Computed values

crystal	symmetry	system	functional	remark	result
ordered Hf0.5Zr0.5O2	Pc, No. 7	complex of a W-on-Hf substitution and a La-on-Hf substitution, ordered alloy, ground-state structure in each charge state	HSE06	it may have changed its form; not checked against measurements	shift of the defect formation energy on +1.5% hydrostatic volume change, q = +1, Fermi level pinned at the valence band maximum -226 meV; ΔE_form (+2% biaxial strain, (001) plane, q = +1, E_F at VBM) -623 meV
diamond cubic elemental silicon	Fd-3m, No. 227	complex of a Si vacancy and Al at a substitutional site, energetically preferred configuration in each charge state	HSE06	-	shift of the defect formation energy on +1.5% hydrostatic volume change, q = +1, Fermi level pinned at the valence band maximum 42 meV; change in defect formation energy at +1% strain under uniaxial stress along [110] for charge state +1, most favorable orientation, Fermi level at the VBM 36 meV